VRuNb2O8 (space group Immm), -1% biaxial strain in the (001) plane / DFT (PBEsol) (remark: doubtful) / density of states N(E) averaged over approximately EF ± 0.4 eV 0.506 states/eV per atom / near-EF spin polarization 54.39 % / highest spin magnetic moment among all atomic sites 1.020 μB / strain energy per atom 4.441 meV per atom / direction-averaged in-plane stress σip (positive for tension) -6.135 GPa
GaAl2BN4 (space group Cm) / DFT (PBE) / directionally averaged hole effective mass (harmonic mean) 0.611 m_e
Zr6CN3 (space group R3), uniaxial strain ε = +0.75% along [0001] / DFT-LDA / mean atomic volume 14 Å^3/atom
ordered In0.5Al0.5Sb (space group P-6m2) / DFT (PBEsol) / crystal density 5.204 g/cc / average nearest-neighbor distance 2.805 Å / a 4.858 Å / c 6.016 Å / mean distance between the antimony site and the 5 closest atoms 2.886 Å
As3N5 (space group Imm2), biaxial ε∥ = +1.2%, (100) plane / DFT (r2SCAN) / directionally averaged hole effective mass (harmonic mean) 1.380 m_e / strain energy per atom 1.342 meV per atom / direction-averaged in-plane stress σip (positive for tension) 1.943 GPa
hexagonal Ni2Si, at 10 GPa / DFT (PBE) / a 3.862 Å / c 4.893 Å / crystal density 7.644 g/cc / average nearest-neighbor distance 2.302 Å [experimental value: Ni2Si (Ni2In type, P63/mmc) at ambient pressure: a = 3.805, c = 4.89 Å (high-temperature θ form); Ni2Si (θ, hexagonal, high-temperature, P63/mmc) at ambient pressure: density 7.91 g/cm³]
TiPtSe2Te2, sheet, +4% uniaxial strain along a shortest lattice vector, other dimensions held / DFT (PBEsol) / density of states N(E) averaged over approximately EF ± 0.2 eV 0.245 states/eV per atom / strain energy per atom 8.223 meV per atom / in-plane uniaxial stress (+ tensile, − compressive) 1.969 N/m
CaPbZr2O6 (space group P4/mmm) / DFT (PBE) / mean atomic volume 14 Å^3/atom
Cd4Se3Te (space group P3m1), -2.4% biaxial strain in the (0001) plane / DFT-LDA / mean atomic volume 28 Å^3/atom
ordered PtS0.5Se1.5, 2D slab, biaxial strain ε∥ = +1.2% / DFT (PBE) (remark: doubtful) / ionization potential 5.9 eV
PdAuSn2 (space group P-3m1) / DFT (PBE) / density of states N(E) averaged over approximately EF ± 0.2 eV 0.362 states/eV per atom / ⟨vF⟩ 9.386 10⁵ m/s
quartz-type GaAsO4 / WC (remark: doubtful: it includes the strain energy of another functional's geometry) / ΔEf -1.4 eV/atom [experimental value: formation enthalpy -240.6 kcal/mol, or -1.739 eV/atom (298 K)]